First-principles data

Y3ThP4 (Cmmm, no. 65) by DFT-r2SCAN → bulk modulus 97 GPa
NiV2O6 (C2/c, no. 15) by DFT-HSE06 → highest vibration at Γ, without the longitudinal shift, in HSE06 1008 cm⁻¹, strength of the strongest infrared line in HSE06 4852 km/mol per formula unit, strength per volume of all the infrared lines in HSE06 90.05 km/mol per Å³, share of the strongest infrared line in the strength of all, in HSE06 45 %, frequency of the strongest infrared line in HSE06 649 cm⁻¹
monoclinic Li2ZrO3 by PBE0 (remark: without LO-TO splitting) → top optical phonon 749 cm-1
K2SnO3 (Pnma, no. 62) by strained cells' levels (r²SCAN, without spin-orbit coupling) → electrons' deformation potential 2.0 eV
Ti(CO3)2 (P21/c, no. 14) by DFT-HSE06 → net moment 0.00 μB/atom
Ni5O6 (C2/m, no. 12) by Meep, on r²SCAN+U with the gap of HSE06 → wire-grid extinction ratio at 365 nm 15.7 dB, wire-grid transmittance at 365 nm 68 %
CaTi(BO3)2 (R-3) by r²SCAN with independent particles and HSE06's gap, at 589 nm → birefringence at 589 nm, if that lies below the direct gap 0.115, refractive index at 589 nm, if that lies below the direct gap 1.93
Cu2CdSnSe2S2 (C2, no. 5) by DFT-HSE06 → calculated band gap 0.88 eV